Calculated properties

- Mg2ZnCdTe4 (space group Pm): PET-OMat-S (machine-learned potential) energy of mixing ΔE_mix (reference states: MgCdTe2 and MgZnTe2, both in space group R3m) 1.815 meV per atom
- SnBiSbTe4 (space group P21/m), sheet, 2 layers: HSE06@PBE computed energy band gap 0.67 eV
- SrMgSe2 (space group P4/mmm): r2SCAN meta-GGA harmonic average of the effective mass of holes over crystal directions 0.374 mₑ
- MgP2O6 (space group C2/m): DFT-LDA atomic volume 10.8 Å³ per atom